Simulation summary

| crystal | symmetry | system | theory | calculated band gap E<sub>g</sub> [eV] |
|---|---|---|---|---|
| HfTaB4 | P6/mmm | (11-20) surface, 6.2 Å film | HSE12s+SOC | 0.00 |
| Ni5AuInCo | Immm | - | r2SCAN | 0.00 |
| SrCaTi<sub>2</sub>O<sub>6</sub> | No. 121 | (100) surface, 10.8 Å slab | HSE06 | 4.03 |
| ordered Sn<sub>0.25</sub>Si<sub>0.75</sub> | No. 1 | - | HSE06 | 1.17 |